Computed values

Crystal	Symmetry	Functional	Remark	Result
ordered Ga₀.₈Al₀.₂As	R3m	optB88-vdW	doubtful: the gap is so narrow that the bands may be inverted	harmonic average of the effective mass of holes over crystal directions 0.051 m0
In₂Ga₂P₃As	Amm2	GLLB-SC	-	harmonic average of the effective mass of holes over crystal directions 0.184 m0
YInSc2Al2N6	C2	rev-vdW-DF2	-	harmonic average of the effective mass of holes over crystal directions 0.450 m0
ordered ZnTe₀.₅Se₀.₅	Cm	DFT-PBEsol	-	harmonic average of the effective mass of holes over crystal directions 0.192 m0; GH 26.20 GPa; Young's modulus (Voigt–Reuss–Hill average) 68.13 GPa; highest zone-center phonon frequency of the computed cell 212.6 cm^-1